ordered In0.25Al0.75P (P-43m), Ru-for-In substitution, ordered alloy, under the most favorable growth conditions for the defect, Δμ_Ru = -0.72 eV and Δμ_In = -0.09 eV relative to the elemental phases / r2SCAN with HSE06 band edges (remark: not checked against measurements) / defect formation energy of the +3 charge state for EF at the valence band edge 2.34 eV / defect formation energy of the +2 charge state for EF at the valence band edge 1.72 eV / defect formation energy of the +1 charge state for EF at the valence band edge 1.42 eV / defect formation energy of the 0 charge state for EF at the valence band edge 2.62 eV / defect formation energy of the -1 charge state for EF at the valence band edge 4.44 eV / defect formation energy of the -2 charge state for EF at the valence band edge 6.70 eV
ordered Mg0.125Zn0.875Se (F-43m), Gd-for-Mg substitution, ordered alloy, μ(Gd) = 0 eV, μ(Mg) = 0 eV, with μ = 0 for each pure element / r2SCAN with HSE06 band edges + a hydrogenic model with r2SCAN's band mass (remark: the guest's 4f shell is frozen; not checked against measurements) / defect formation energy of the 0 charge state for EF at the valence band edge 0.57 eV
ordered Hf0.5Zr0.5O2 (P-1), Al interstitial defect, ordered alloy, chemical potentials referenced to the elemental phases / DFT-HSE06 (remark: a lower state may be missing; not checked against measurements) / defect formation energy of the 0 charge state for EF at the valence band edge 4.64 eV / defect formation energy of the -1 charge state for EF at the valence band edge 9.82 eV
luzonite Ga3AlAs4 (P-43m), Au on Al's site, an ordered alloy, in the growth that favours it most, with chemical potentials relative to the elements of 0 eV for Au and -1.17 eV for Al / r2SCAN with HSE06 band edges (remark: not checked against measurements) / defect formation energy of the -1 charge state for EF at the valence band edge 2.21 eV / defect formation energy of the -2 charge state for EF at the valence band edge 3.08 eV / formation energy for EF in the middle of the band gap 1.38 eV
alpha-quartz GeO2 (P3_121), Rh-for-Ge substitution, growth conditions chosen to minimise the dopant's formation energy, chemical potentials of -0.21 eV (Rh) and -2.57 eV (Ge) referenced to the elements / r2SCAN with HSE06 band edges (remark: not checked against measurements) / defect formation energy of the +2 charge state for EF at the valence band edge -0.09 eV / defect formation energy of the +1 charge state for EF at the valence band edge 0.89 eV / defect formation energy of the 0 charge state for EF at the valence band edge 3.39 eV / defect formation energy of the -1 charge state for EF at the valence band edge 7.24 eV / defect formation energy of the -2 charge state for EF at the valence band edge 12.78 eV / formation energy for EF in the middle of the band gap 3.39 eV
normal spinel MgAl2O4, Ta-for-Mg substitution, using elemental reference phases for the atomic chemical potentials / DFT-HSE06 (remark: a hybrid suits this metal reservoir poorly; not checked against measurements) / defect formation energy of the -1 charge state for EF at the valence band edge 13.80 eV / defect formation energy of the -2 charge state for EF at the valence band edge 20.93 eV
ordered GeSe0.75S0.25 (P-1), Rh-for-Ge substitution, ordered alloy, 2i site, 1 S + 2 Se nearest neighbours at a mean 2.53 Å, under the growth conditions most favourable to the defect, Δμ_Rh = -1.61 eV, Δμ_Ge = 0 eV / r2SCAN+rVV10 with HSE06 band edges (remark: a lower state may be missing; not checked against measurements) / defect formation energy of the 0 charge state for EF at the valence band edge 2.05 eV / defect formation energy of the -1 charge state for EF at the valence band edge 2.79 eV / formation energy for EF in the middle of the band gap 2.05 eV
ordered Mg0.75Cd0.25Te (P-43m), Pd-for-Mg substitution, ordered alloy, under the most favorable growth conditions for the defect, Δμ_Pd = -0.45 eV and Δμ_Mg = -1.76 eV relative to the elemental phases / r2SCAN+rVV10 with HSE06 band edges (remark: an unsure finite-size correction; not checked against measurements) / defect formation energy of the +3 charge state for EF at the valence band edge 1.87 eV
B-Nb2O5 (C2/c), Ag-for-Nb substitution, growth conditions chosen to minimise the dopant's formation energy, chemical potentials of 0 eV (Ag) and -7.36 eV (Nb) referenced to the elements / r2SCAN with HSE06 band edges (remark: not checked against measurements) / defect formation energy of the +5 charge state for EF at the valence band edge -1.25 eV / defect formation energy of the +4 charge state for EF at the valence band edge 0.17 eV / defect formation energy of the +3 charge state for EF at the valence band edge 1.11 eV / defect formation energy of the +2 charge state for EF at the valence band edge 2.96 eV / defect formation energy of the +1 charge state for EF at the valence band edge 4.27 eV / defect formation energy of the 0 charge state for EF at the valence band edge 5.60 eV
wurtzite CdS, Pt-for-Cd substitution, growth conditions chosen to minimise the dopant's formation energy, chemical potentials of -0.74 eV (Pt) and -1.28 eV (Cd) referenced to the elements / r2SCAN+rVV10 with HSE06 band edges (remark: not checked against measurements) / defect formation energy of the +2 charge state for EF at the valence band edge 1.62 eV / defect formation energy of the +1 charge state for EF at the valence band edge 1.61 eV / defect formation energy of the 0 charge state for EF at the valence band edge 2.49 eV / defect formation energy of the -1 charge state for EF at the valence band edge 4.22 eV / defect formation energy of the -2 charge state for EF at the valence band edge 6.47 eV / formation energy for EF in the middle of the band gap 2.49 eV
ordered Ga0.75Al0.25P (P-43m), Sc-for-Ga substitution, ordered alloy, under the most favorable growth conditions for the defect, Δμ_Sc = -2.35 eV and Δμ_Ga = 0 eV relative to the elemental phases / r2SCAN with HSE06 band edges (remark: not checked against measurements) / defect formation energy of the 0 charge state for EF at the valence band edge 1.77 eV / formation energy for EF in the middle of the band gap 1.77 eV
sphalerite (ZnS), Br-for-S substitution, growth conditions chosen to minimise the dopant's formation energy, chemical potentials of -1.57 eV (Br) and -1.97 eV (S) referenced to the elements / r2SCAN with HSE06 band edges + a hydrogenic model with r2SCAN's band mass (remark: not checked against measurements) / defect formation energy of the 0 charge state for EF at the valence band edge 1.90 eV